Crystal; Space group; System; Theory; Remark; Result
ordered W0.5Mo0.5; -; (100)-cut slab, about 8 Å thick, with tantalum in place of the outermost molybdenum; HSE06 hybrid DFT; -; theoretical bandgap energy 0.00 eV
Hf-Pt compound HfPt2; I4/mmm; (1 0 0)-oriented surface, slab thickness = 8.6 Å; HSE06 hybrid DFT; -; density of states within about 0.2 eV of the Fermi energy 0.351 states/eV per atom
magnesium hafnium tin oxide (Mg2HfSnO6); R3; point defect Lu_Hf, substituted fraction x = 1/4; WC; -; "total spin magnetic moment of the cell 0.999 μB; maximum local spin moment 0.091 μB"
Sr3Au6Zn3Al2Ga; F222; -; PET-OMat-S (machine-learned potential); -; volume per atom 22.1 A^3/atom
BaPdIn; P213; (001) surface, 10.7 Å film; DFT (PBEsol); -; E_surf 0.70 J/m²
strontium platinum germanide (Sr3Pt4Ge2); C2/m; -; DFT (PBEsol); -; Debye temperature from elastic wave velocities 174.0 K
Sn2Si3C2Ge3(1 0 0) slab; I-4m2; slab thickness = 3.7 Å; r2SCAN meta-GGA; doubtful; density of states within about 0.2 eV of the Fermi energy 0.302 states/eV per atom
strontium manganese fluoride (SrMn2F6); C2/m; point defect Cr_Mn, substituted fraction x = 1/8; r²SCAN+rVV10; not the ground state; "total spin magnetic moment of the cell 39 μB; maximum local spin moment 4.378 μB"
VSCl; C2/m; atomically thin sheet, 1 ML; DFT-LDA; doubtful; heat of formation -1.37 eV atom⁻¹
Cs2GeCl4Br2; I4/mmm; -; DFT (PBEsol); -; electron band mass 0.50 m_e
barium strontium tungsten oxide (Ba2SrWO6); C2/m; (0 1 0)-oriented surface, slab thickness = 9.0 Å; WC; -; E_vac − E_CBM 2.30 eV
In3Al2P2As3; Imm2; point defect As_i[0], 30-atom supercell, referenced to the pure elements; r²SCAN+D3(BJ); doubtful: it includes the strain energy of another functional's geometry; energy of formation 2.87 eV
Hf3B2Bi; P6_3/mmc; point defect V_Hf[0] (6-fold site), 36 atoms/cell; HSE06 hybrid DFT; -; density of states within about 0.4 eV of the Fermi energy 0.350 states/eV per atom
Ti4MoC4N; R-3m; point defect N_i[0], 40 atoms/cell; r2SCAN meta-GGA; -; density of states within about 0.4 eV of the Fermi energy 0.284 states/eV per atom
K2Pb2AsSb; P3m1; -; HSE06 hybrid DFT; -; "lattice parameter along the a axis 4.434 Å; lattice parameter c 12.73 Å; density ρ 5.283 g cm⁻³; mean nearest-neighbour distance 3.072 Å; shortest interatomic distance 2.866 Å"
La-Pd-Au-Sn compound LaPdAuSn2; P2_1/m; (0 1 0)-oriented surface, slab thickness = 6.9 Å; HSE06 hybrid DFT; doubtful: it includes the strain energy of another functional's geometry; E_surf 1.01 J/m²